Q: What does GGA-PBEsol give for As₂In₃P (No. 25)?
A: The lowest optical phonon at the zone centre (negative if imaginary) is 40.09 cm⁻¹, the mean lattice thermal conductivity at 300 K is 24.41 W/(m K) and the mean lattice thermal conductivity at 300 K with a single isotope of each element is 24.45 W/(m K).

Q: What does HISS give for A15 AuNb₃ (-1.5% biaxial strain in the (111) plane)?
A: The lowest optical phonon at the zone centre (negative if imaginary) is 75.33 cm⁻¹.

Q: What does GGA-PBEsol give for IrMgSc₂ (No. 123)?
A: The lowest optical phonon at the zone centre (negative if imaginary) is 120.0 cm⁻¹.

Task: estimate the r²SCAN result for CdMg3TeSSe2 (Amm2).
Answer: lowest optical phonon at the zone centre (negative if imaginary) 38.24 cm⁻¹

Task: estimate the HISS result for LaHS2 (P21/m).
Answer: lowest optical phonon at the zone centre (negative if imaginary) 71.80 cm⁻¹

Task: estimate the SOGGA result for ordered ScSe₀.₅Te₀.₅ (No. 166).
Answer: lowest optical phonon at the zone centre (negative if imaginary) 125.6 cm⁻¹

Task: estimate the HSE06 result for AlIn₂P₂Se₂ (No. 12).
Answer: lowest optical phonon at the zone centre (negative if imaginary) -98.63 cm⁻¹

Q: What does HSE06 give for Cs2Li4Br5Cl (I-42m)?
A: The lowest optical phonon at the zone centre (negative if imaginary) is 42.23 cm⁻¹.

Task: estimate the SevenNet-l3i5 (machine-learned potential) result for C₆Mo₅W (No. 187).
Answer: lowest optical phonon at the zone centre (negative if imaginary) 72.25 cm⁻¹

Task: estimate the r2SCAN+D3(BJ) result for sodium tetrahydroaluminate (No. 63) (on the lattice of NaGaH4).
Answer: lowest optical phonon at the zone centre (negative if imaginary) 44.50 cm⁻¹, mean electronic relative permittivity 2.747 and long-wavelength refractive index (mean over directions) 1.657

Q: What does GGA-PBEsol give for Br₄GaIn₂Na (No. 10)?
A: The lowest optical phonon at the zone centre (negative if imaginary) is 18.50 cm⁻¹.

Q: What does PET-OMAD-S (machine-learned potential) give for WPt2Cu (P4/mmm) (+1.5% biaxial strain in the (100) plane, other dimensions held)?
A: The lowest optical phonon at the zone centre (negative if imaginary) is 91.26 cm⁻¹.